According to RPBE at r²SCAN's lattice, a Na substitutional on Ga in GaN (gallium(III) nitride) (charge state 0, Cs symmetry, close to C3v) has an average distance between the defect Na atom and 4 neighboring N atoms of 2.196 Å.
At the LDA on r²SCAN+rVV10 geometries level, a free-standing (100) film of 6 cation layers cut from polar orthorhombic (Pca21) Hf0.5Zr0.5O2 (polar axis c, Hf and Zr in alternate planes, 1×2 cell, bare, doped with 2 In for Hf and 1 O vacancy per 51 Å² cell, dopants in the middle layers) (remark: not checked against measurements; the doped film is only metastable; includes a rearrangement of a face) shows an incorporation energy per In dopant from C-type In2O3, with monoclinic HfO2 as by-product of 0.739 eV per In.
According to LAK on r²SCAN geometries, an O atom (bonded to 1 In and 2 Zn; 3.88 Å from the defect) at an O vacancy with one H 3.4 Å away (charge -1; as H on metal; the missing O was bonded to 1 Ga and 3 Zn; the metals nearest to the vacant site are Zn at 1.5 Å, Ga at 1.6 Å, Zn at 2.8 Å, Zn at 3.3 Å and Zn at 3.4 Å) in amorphous mixed oxide of indium, gallium and zinc in the atomic proportions 1:1:2 (remark: such values missed their lab check; a learned potential made the glass; metals trap two of the electrons, and in HSE06 such forms are almost never as stable as charge +1) has a ¹⁷O quadrupole coupling constant (C_Q) of 5.36 MHz.
According to HISS, oxygen vacancy near the a-La2O3/a-HfO2 interface (2.3 Å into the a-La2O3 layer from interface 1, bonded to 4 La, E_F at E_V(a-La2O3), reference: O2 molecules) (remark: one site in one model; not checked against measurements) has an E_f (q = 0) of 6.20 eV and an E_f (q = -1) of 10.78 eV.
According to r²SCAN+rVV10, Pb/1H-WSe2 free-standing monolayer with two adjacent top-face Se monovacancies (one Pb atom) (binding site reached from above the sheet) has a q_Bader(Pb) of 0.39 e, an atomic moment of lead by Hirshfeld analysis of 0.00 μB, a M_tot of 0.0 μB and a shortest lead–tungsten distance of 3.00 Å.
At the harmonic transition-state theory on rev-vdW-DF2 level, Ru(acac)3(a) + O(a) = Ru(acac)2(a) + CH3C(O)2CHC(CH3)O(a) on Ru(10-11) (acac: acetylacetonate) (remark: this method missed its lab check on barriers; close to its periodic image, so may depend on the cell's size; the saddle is only one stage's, and another may be higher; the barrier may be far too high, as the path may not begin at the reactant's lowest pose; DFT didn't follow the whole path) shows a lg(k_f/s⁻¹) at 200 °C, site-normalised, unit coverages of -7.9, a lg(k_f/s⁻¹) at 300 °C, site-normalised, unit coverages of -4.2 and a lg(k_f/s⁻¹) at 400 °C, site-normalised, unit coverages of -1.5.
According to DFT-r2SCAN, a Ga atom (bonded to 4 O; 3.31 Å from the defect) at interstitial H (charge -1; as H on metal; nearest metals Ga at 1.6 Å, Zn at 1.9 Å, Ga at 3.0 Å, Ga at 3.3 Å and Ga at 3.6 Å) in amorphous oxide of Ga and Zn in the atomic ratio 2:1 (remark: such values missed their lab check; a learned potential made the glass; usually not the lowest form at this charge; includes a lasting rearrangement of the glass) has a ⁷¹Ga QCC (C_Q) of 20.0 MHz and an asymmetry η_Q of the quadrupole coupling tensor of 0.77.
At the PBEsol on rescaled r²SCAN geometries level, F at an interstitial site in hexagonal Ti5Si3 (pentatitanium trisilicide) (space group P63/mcm, #193) (1 bar F2 atmosphere, in the absence of compound formation) (remark: not checked against measurements; beyond the dilute limit, so only a formal value) shows a log₁₀ c_eq (dissolved F atoms per host atom, T = 100 °C) of 48.1, a log₁₀ c_eq (dissolved F atoms per host atom, T = 400 °C) of 24.5 and a log₁₀ c_eq (dissolved F atoms per host atom, T = 800 °C) of 13.7.
At the LAK on r²SCAN geometries level, an O atom (bonded to 1 In and 3 Zn; 3.94 Å from the defect) at an O vacancy holding two H (charge +2; as one H on metal and a hydroxyl; the missing O was bonded to 2 In and 2 Zn; nearest metals Zn at 1.9 Å, In at 2.1 Å, Zn at 2.6 Å, In at 3.0 Å and In at 3.6 Å) in amorphous oxide of In and Zn in the atomic ratio 1:1 (remark: such values missed their lab check; a learned potential made the glass) shows a ¹⁷O quadrupole coupling constant (C_Q) of -1.77 MHz.
At the DFT-r2SCAN level, Zn at the coincidence interface of Cu(111) with Ti(0001) (one solute atom per 0.66 nm², matched at 4:3 surface cells, rotated by 30°, Ti strained by -0.6% and -0.6%) (remark: not checked against measurements; an idealized interface, with no sites tried inside the Ti) shows a segregation energy at the most stable site, relative to a substitutional site in bulk Cu (negative = favorable segregation) of -0.01 eV.
According to PBEsol on HSE06 geometries, an Al substitutional on Zr complexed with a La substitutional on Zr in monoclinic zirconium dioxide (charge -1, spin 1/2, about C1 symmetry, nucleus: Zr with 7 O at 2.08 to 2.22 Å, 3.1 Å from the atom with the most spin) (remark: this charge is never the stable one; the isotropic part lacks core polarization) has a ⁹¹Zr dipolar hyperfine term T (A∥ = a_iso + 2T) of 0.23 MHz.
According to r²SCAN ΔSCF on r²SCAN+rVV10 geometries, an O atom (in C4H10O3P; bonded to H and P; donating an H bond to O) of reacted BuPO3H2 (split into C4H10O3P (on Mo) and H (on O)) on p(2×1)-O/Mo(110) (0.5 ML, threefold hollow) (coverage = 0.55/nm2) (remark: its lab check passed, but had no case like this; other products may be lower) has an O 1s binding energy (referenced to the Fermi level, calibrated to one measured line) of 533.39 eV.
At the DFT-HSE06 level, Ca on Ga's site next to Hf on Ga's site in β-Ga2O3 (space group C2/m) (charge +1, spin 1/2, on the Ga site with 6 O at a mean 2.00 Å and the Ga site with 6 O at a mean 2.00 Å, about C1 symmetry, nucleus: Ga with 4 O at 1.80 to 1.91 Å, 1.91 Å from the atom with the most spin) (remark: the isotropic part lacks core polarization) shows a gallium-69 hyperfine parameter along the principal axis of weakest coupling of -69.5 MHz, a ⁶⁹Ga principal hyperfine coupling constant (second largest in magnitude) of -74.0 MHz and a largest-magnitude principal value of the ⁶⁹Ga hyperfine tensor of -76.0 MHz.
According to DD-r²SCAN, a Rh substitutional on Ga in GaAs (gallium(III) arsenide) (net spin moment: 1 μB for charge +1, 2 μB for charge 0) (remark: the spin is unsure; such barriers missed their lab check, and real ones can be far lower) has an E_b (Marcus), electron capture, q = +1 of 1.31 eV and a Marcus barrier for hole capture in charge state 0 of 0.16 eV.
At the DFT-PBEsol level, the band of the bend of OH bonded to two Hf (the higher in wavenumber of 2 such; 2 modes per cell) at the reacting site before the step O-H* + Si(nPr)Cl3 → O-Si(nPr)Cl2* + HCl on OH-covered monoclinic HfO2(-111) (2.3 terminal OH nm⁻², 2.3 bridging OH nm⁻²) (cell area 1.3 nm²) (remark: not checked against measurements) shows an infrared band strength per cell for out-of-plane polarisation of 0.7 km/mol.
At the RPBE on rescaled rev-vdW-DF2 geometries level, Si-terminated ZrSi2(021) with one Zr atom 1.1 Å below the surface replaced by In (cell axes ordered c < a < b, In displaced from the lattice site after relaxation) (remark: the same calculation in rev-vdW-DF2 missed its lab check on pure metals) shows a substitution energy E_sub with InH3 gas minus 3/2 H2 as the In reservoir and solid Zr as the Zr reservoir of 0.91 eV.
At the PBEsol on HSE06 geometries level, W on Hf's site next to Y on Zr's site in HfZrO4 (space group Pc) (polar orthorhombic phase, Hf and Zr in alternate (001) planes, charge -1, spin 1, about C1 symmetry, nucleus: Hf with 7 O at 2.05 to 2.24 Å, 3.52 Å from the atom with the most spin) shows a ∫(ρ↑ − ρ↓) dV over the atom's Voronoi cell of 0.005 electrons.
According to PBE0-D3(BJ)//ωB97X-D3(BJ), gaseous Mo(vtms)(CO)4 (name: tetracarbonyl(vinyltrimethylsilane)molybdenum) (remark: not checked against measurements; a structure keeps a stray imaginary mode) has an ionization energy without geometry relaxation of 7.63 eV, an adiabatic ionization potential of 7.37 eV, an electron affinity at the fixed neutral geometry of 0.70 eV and an adiabatic electron affinity of 1.63 eV.
According to r²SCAN-D4//ωB97X-D3(BJ), the reactant complex (RC) of the oxidative addition RhCl3(g) + H2O(g) → RhH(OH)Cl3(g) (singlet state) (remark: not checked against measurements; a ground state's spin is unsure) has a ΔH(298 K) relative to separated reactants of -97.3 kJ/mol.
According to DFT-r2SCAN, a Ga atom (bonded to 4 O and 1 H; to 4 O without the defect; 1.57 Å from the defect) at an O vacancy holding one H (charge +1; as H on metal; the missing O was bonded to 3 Ga; nearest metals Ga at 1.6 Å, Ga at 1.9 Å, Ga at 2.3 Å, Ga at 3.2 Å and Ga at 3.6 Å) in amorphous oxide of Ga and Zn in the atomic ratio 5:1 (remark: such values missed their lab check; a learned potential made the glass; includes a lasting rearrangement of the glass) has a ⁷¹Ga QCC (C_Q) of -25.8 MHz and an asymmetry η_Q of the quadrupole coupling tensor of 0.64.
According to ωB97M-V/SMD//B3LYP-D4, the aqueous cleavage of the Si-Cl bond of Si(OSiH3)3-Cl (a cluster model of SiO2 with leftover Cl) by F⁻ (1 M etchant, 3 more waters treated explicitly, associative channel) (remark: this method missed its lab check; the change with temperature is unreliable) has a Gibbs free energy of activation ΔG‡ at 80 °C for the greatest climb from the reactants or any previously reached minimum of 48.8 kJ/mol and a log₁₀(k_TST/s⁻¹) per bond (80 °C, [etchant] = 1 M) of 5.7.
According to r²SCAN with a full core hole, the mean spectrum of 48 random O atoms in amorphous In-Ga-Zn oxide (In:Ga:Zn = 1:1:4) (defect-free, 1 eV broadening, energy scale calibrated to ZnO's measured peak) (remark: such values missed their lab check; a learned potential made the glass) has an O K-edge absorption onset at a cross section of 0.25 Mb of 532.03 eV, an absorption-weighted mean photon energy ⟨E⟩ at the O K edge from 528 to 548 eV of 538.57 eV and an oxygen K-shell absorption peak energy E_p (only peak) of 534.7 eV.
At the r²SCAN with semicore states level, an In atom (bonded to 4 O at 2.02 to 2.10 Å) in amorphous oxide of In and Ga in the atomic ratio 1:2 (pristine, quenched model 7) (remark: such values missed their lab check, which had only other elements; a learned potential made the glass) shows an indium-115 quadrupolar coupling C_Q of -310 MHz.
According to optB86b-vdW, 1L-HfS2 on polar 1L-CuInP2Se6 (commensurate √3×√3/1×1 stack, 30° relative rotation, matching strain applied to the polar layer, its dipole moment directed away from HfS2, which faces its copper-free side) (remark: not checked against measurements; sensitive to the choice of valence shells) has an interlayer binding energy per unit area of 22.10 meV/Å^2 and a vertical distance between the nearest atomic planes of adjacent layers of 3.080 Å.
According to r²SCAN+rVV10, the reaction O-Pd(acac)* + H2 → O-PdH* + Hacac (co-reactant's ligand exchange; following O-H* + Pd(acac)2 → O-Pd(acac)* + Hacac; the grafted Pd is bonded to one O and one OH of the surface) on α-cristobalite SiO2(101) with 4.9 single silanols per nm² (1.63 nm² cell) has a product bond length r(Pd–H) for the newly formed bond of 1.50 Å.
At the HSE06 + one-dimensional multiphonon theory level, Ta at an interstitial site in beta-silicon nitride (net spin moment: 2 μB for charge +1, 1 μB for charge 0) (remark: other routes probably dominate; such values missed their lab check badly, and real capture can be far faster) shows a direct nonradiative multiphonon electron capture cross section at T = 300 K, initial charge state +1 of 1.3e-23 cm², a direct nonradiative multiphonon electron capture cross section at T = 150 K, initial charge state +1 of 1.6e-23 cm², a direct nonradiative multiphonon electron capture cross section at T = 450 K, initial charge state +1 of 1.9e-23 cm², a nonradiative electron capture coefficient at 300 K, direct multiphonon emission, for a center initially in charge state +1 of 1.8e-16 cm³/s and an activation energy of the electron capture cross-section near 300 K, charge state +1 of 0.01 eV.
According to r²SCAN+rVV10 on rescaled r²SCAN geometries, one C atom captured by the Ta monovacancy in hexagonal TaSi2 (tantalum disilicide) (space group P6222, #180) (C coordinated by 4 Si, vacancy formation energy included, C from CH4 releasing H2, removed Ta referenced to elemental Ta) (remark: not checked against measurements) has a solution energy E_sol excluding zero-point energy of 7.10 eV and an impurity solution energy after r2SCAN zero-point correction of 6.53 eV.
According to rev-vdW-DF2 on r²SCAN+rVV10 geometries, the reaction Si-O + CH3OH → Si-OCH3 + H-O of one molecule with one Si-O bond in Si2N2O in the amorphous state (scissile bond of 1.63 Å chosen to give a low-energy transition structure, attacked Si center bearing 3 O and 1 N, departing O 2-fold coordinated by Si with a bond angle of 122°) (remark: the same calculation in r2SCAN+rVV10 missed its lab check on reaction energies; a learned potential made the glass; the attacked bond doesn't fully break) has a ΔE_r with respect to the isolated gas molecule and the empty glass host (exothermic if < 0) of -0.36 eV.
At the DD-RSH-CAM level, a Nb substitutional on Mg in cubic ordered Mg0.125Zn0.875Se (space group F-43m, #216) (ordered alloy) (remark: a charge may not be stable) shows a maximum stable charge state, q_max of 3 e.
At the B2GP-PLYP-D3(BJ)//ωB97X-D3(BJ) level, the gas-phase dissociation CrO2(OiPr)2 → CrO2(OiPr) + OiPr (remark: not checked against measurements; the double hybrid and the other functionals disagree; spin-contaminated) shows a 0 K bond dissociation energy of 5.99 eV.
At the optB88-vdW//rev-vdW-DF2 level, SiH2I on Si-terminated tetragonal WSi2(112) with 14.5 preadsorbed F atoms per nm² (surface cell area 1.24 nm²) (remark: the same calculation in rev-vdW-DF2 missed its lab check on clean surfaces; the surface itself rearranges; the layer rearranges into a lower form than its reference; the layer has a lower arrangement that the search missed; may include a further rebuilding of the surface) shows a formation energy relative to SiH4(g), HI(g) and H2(g) of -0.72 eV.
According to r²SCAN+rVV10, the reaction SiH3* + H* → SiH4(g) (recombinative desorption) at an adatom and the nearest rest atom (N-SiH3 and Al-H) on otherwise H-covered AlN(0001)-2×2 with N adatoms (1.00 nm² cell) (remark: not checked against measurements) has a ΔE_rxn (separated products) of 3.46 eV, an energy of reaction to the adsorbed products (desorption not included) of 2.87 eV and a desorption energy E_des (gaseous product) of 0.59 eV.